Calculated properties

Crystal  System  Functional  Remark  Energy relative to the wurtzite-type (B4) structure [meV per formula unit]
rock salt ZnO with Hf on 4.17% of the cation sites and compensating vacancies on 4.17% of the cation sites  stress-free, one quasi-random Zn44Hf2O48 cell  r2SCAN+rVV10  this method missed its lab check  70.0
rs-Al0.75Sc0.25N with 2.08 cation% Zn and 2.08 cation% Hf  zero pressure, one Al34Sc12HfZnN48 SQS  r2SCAN+rVV10  this method missed its lab check  161.0
In-La co-doped h-BN-like AlN (12.5% In, 12.5% La of cation sites), constrained to be planar  zero pressure, one Al36In6La6N48 SQS  HSE06 on r2SCAN+rVV10 geometries  not checked against measurements  303.6
zinc blende AlN co-doped with 25% Be and 25% Ge on the cation sites  zero pressure, one Al24Be12Ge12N48 SQS  r2SCAN+rVV10  not checked against measurements  15.3